Compound & Space group & Case & Functional & Remark & Result & measured \\
\hline
YIn2N3 & P-3m1 & - & PET-MAD-S 1.6 (machine-learned potential) & - & mean atomic volume 13 Å^3/atom & - \\
InTaS2Se2 & Pm & sheet, 1 layer & DFT-LDA & doubtful & valence band maximum below the vacuum level 5.8 eV & - \\
cubic platinum bismuth sulfide (Pt$_{3}$Bi$_{2}$S$_{2}$) & I2$_{1}$3, cubic & substitutional B on the S site, site fraction 1/8 & PET-OMAD-S (machine-learned potential) & - & substitution energy E$_{sub}$ 2.0 eV & - \\
(11$\bar{2}$0) rhombohedral alumina surface & R3m, rhombohedral & d$_{slab}$ = 4.5 Å & SCAN & - & valence band maximum below the vacuum level 6.7 eV & - \\
InAl2P2As & P3m1 & - & r2SCAN meta-GGA & - & electron effective mass 0.34 m_0 & - \\
monoclinic scandium indium nitride (Sc$_{4}$InN$_{5}$) & C2/m, monoclinic & neutral Sc-site vacancy (site 2 of 2), 30 atoms/cell & DFT (PBEsol) & - & mean outward relaxation of the nearest neighbours around the defect 0.151 Å; maximum atomic displacement in the host lattice 0.161 Å & - \\
orthorhombic GaInNAs & Pmm2, orthorhombic & - & PET-OMat-S (machine-learned potential) & - & mixing enthalpy with respect to P$\bar{4}$m2 Ga$_{2}$NAs and P$\bar{4}$m2 In$_{2}$NAs 14.96 meV per atom & - \\
(100) orthorhombic Y-Cu compound YCu$_{2}$ surface & Imma, orthorhombic & d$_{slab}$ = 8.5 Å & r2SCAN meta-GGA & - & work function Φ 3.7 eV & - \\
(001) orthorhombic calcium iodide surface & Pnnm, orthorhombic & d$_{slab}$ = 4.5 Å & r2SCAN meta-GGA & - & CBM depth below vacuum 2.4 eV & - \\
(001) rocksalt titanium nitride surface & - & d$_{slab}$ = 12.7 Å & r2SCAN meta-GGA & - & work function Φ 2.8 eV & TiN (Fm-3m): work function = 4.7 eV \\
SrCaCrReO6 & F-43m & - & DFT (PBE) & doubtful & total magnetic moment per atom 0.1 μB per atom & - \\
ScAlO3 & R3c & Cd substituting for Al, 1 in 8 & DFT (PBE) & - & lattice parameter along the a axis 5.168 Å; lattice parameter c 13.68 Å; ⟨d⟩ from the doped site to its 6 NNs 2.231 Å; change in cell volume per atom 4.968 % & - \\
gamma-gallium selenide & - & neutral Ga-site vacancy (site 1 of 2), +2% biaxial (0001) strain, 64-atom supercell, Se-rich conditions & r2SCAN+D3(BJ)-ATM & doubtful: it includes the strain energy of another functional's geometry & formation enthalpy 1.4 eV & - \\
SiGe & P21 & - & r2SCAN meta-GGA & - & enthalpy of mixing ΔH$_{mix}$ with respect to pure P43212 germanium and P43212 silicon 23.47 meV per atom & - \\
orthorhombic indium aluminum phosphide (In$_{3}$Al$_{2}$P$_{5}$) & Imm2, orthorhombic & - & DFT (PBE) & - & hole conductivity effective mass (directional harmonic mean) 0.419 m_0 & - \\
(11$\bar{2}$0) trigonal Si$_{2}$CGe surface & P3m1, trigonal & d$_{slab}$ = 6.8 Å & DFT (PBE) & - & CBM depth below vacuum 4.3 eV & - \\